r2SCAN+rVV10 predicts that hexafluoroacetylacetone (enol) adsorbed on fluorinated α-Al2O3(0001), with 15.3 bridging F per nm² (coverage 0.73 per nm², intact) has a shortest nonbonded distance from adsorbate F to surface Al of 3.42 Å.
r2SCAN+rVV10 predicts that CH2F2 on an initially clean (110) surface of NiAl (molecular adsorption, coverage 1.08 nm⁻²) has a shortest nonbonded distance from adsorbate F to surface Al of 3.10 Å, a largest change in C-F bond length on adsorption of 0.005 Å and a largest change in C-H bond length on adsorption of 0.002 Å.